Formula  Symmetry  System  Theory  Remark  Result
Cs₂VCl₄Br₂(100) surface  I4/mmm  t_film = 11.0 Å  r2SCAN  -  total magnetic moment per atom 0.11 Bohr magnetons per atom
PdTl₂  I4/mcm  Li substitutional on Pd (Li_Pd), sublattice concentration 1/8  PBEsol  -  N(E) within ~0.4 eV of EF 0.406 states/eV per atom
frankdicksonite (barium fluoride)  -  (110) surface plane, t_film = 4.3 Å  PBEsol+D3  doubtful: the pseudopotential, basis or grid may have caused an error  IP 6.55 eV
nickel monosilicide (NiSi)  Pmmn  Sb substitutional on Si (Sb_Si), sublattice concentration 1/16  HSE06  -  ΔE_sub 2.17 eV
zinc metasilicate (ZnSiO₃)  Ibam  Fe substitutional on Si (Fe_Si), sublattice concentration 1/8  DD-RSH-CAM  doubtful  calculated maximum bandgap in the neighbourhood of the Fermi energy 4.331 eV
Al₅N₃As₂  C2  -  LDA  -  hole effective mass (harmonic mean over directions) 1.157 m₀
Ta₅Nb₂Ni₆(101̄1) surface  R3̄m  t_film = 4.2 Å  PBEsol  -  work function 4.36 eV
Ba2Ga3Si  P-6m2  neutral Ga vacancy (site 1 of 3), 24-atom cell  rMGGAC  -  N(E) within ~0.4 eV of EF 0.468 states/eV per atom